Calculated properties

* cubic perovskite RbMgF3 [Pm-3m]: BSE on r2SCAN fluorine K-edge XANES linear dichroic signal 0.00 Mb, Bethe-Salpeter exciton binding energy E_b of the first F 1s absorption peak 0.4 eV
* tetragonal Rb2OsO2F4 [I4/mmm]: BSE on r2SCAN fluorine K-edge XANES linear dichroic signal 2.39 Mb, Bethe-Salpeter exciton binding energy E_b of the first F 1s absorption peak 2.3 eV
* trigonal Mg2SnF6 [P-31m]: BSE on r2SCAN fluorine K-edge XANES linear dichroic signal 0.28 Mb, Bethe-Salpeter exciton binding energy E_b of the first F 1s absorption peak 1.7 eV
* rhombohedral LiSnF3 [R3m]: BSE on r2SCAN fluorine K-edge XANES linear dichroic signal 0.88 Mb, Bethe-Salpeter exciton binding energy E_b of the first F 1s absorption peak 1.0 eV
* tetragonal CsHF2: BSE on r2SCAN fluorine K-edge XANES linear dichroic signal 1.34 Mb, Bethe-Salpeter exciton binding energy E_b of the first F 1s absorption peak 0.9 eV